the calcium tin telluride CaSn4Te5 (I4/mmm, No. 139) was studied in HSE06, where its computed least direct gap equals 0.56 eV, its density equals 5.92 g/cm³ and its energy above competing phases equals 10 meV/atom.
PdSnS (P213) was studied in HSE06, where its computed least direct gap equals 0.69 eV and its computed band gap with spin-orbit coupling equals 0.31 eV.
ordered In1.5Al0.5O3 (R3, No. 146) was studied in HSE06, where its computed least direct gap equals 3.49 eV.
Within HSE06, CuGa5S8 (C2) is found to have a computed least direct gap of 2.09 eV.
Within r2SCAN, Sr4Ti3O10 (I4/mmm) is found to have a computed least direct gap of 2.61 eV.
Within HSE06, Zn4TeSe2S (R3m) is found to have a computed least direct gap of 1.33 eV, a density of 5.06 g/cm³ and an energy above competing phases of 40 meV/atom.
Within HSE06, barium indium niobate (Fm-3m, No. 225) is found to have a computed least direct gap of 5.17 eV.
Within HSE06, Rb2FeF4 (I4/mmm) is found to have a computed least direct gap of 3.55 eV, a density of 4.05 g/cm³ and an energy above competing phases of -22 meV/atom.
LaMnO6SbSr (Pc, No. 7) was studied in HSE06, where its computed least direct gap equals 3.25 eV.
F2GeH4N2 (C2/m, No. 12) was studied in HSE06, where its computed least direct gap equals 5.75 eV.
ordered Ga0.5Al0.5Sb (P-4m2, No. 115) was studied in HSEsol, where its computed least direct gap equals 1.24 eV, its computed band gap with spin-orbit coupling equals 0.82 eV, its density equals 4.97 g/cm³ and its energy above competing phases equals 4 meV/atom.
Within HSE06, rhombohedral Bi2Se3 (R-3m) is found to have a computed least direct gap of 0.82 eV. In the lab, it shows a band gap of 0.3 eV (rhombohedral, single crystal).
Cd2S3TeZn2 (C2, No. 5) was studied in HSE06, where its computed least direct gap equals 2.15 eV.
B1 barium monotelluride was studied in HSE06, where its computed least direct gap equals 2.74 eV, its density equals 5.03 g/cm³ and its energy above competing phases equals -298 meV/atom. As measured, BaTe (Fm-3m) has a density of 5.13 g/cm³ (298 K).
Within HSE06, L-FMg2N is found to have a computed least direct gap of 3.67 eV.
the silver mercury indium selenide AgHg2InSe4 (Cm, No. 8) was studied in HSE06, where its computed least direct gap equals 0.20 eV.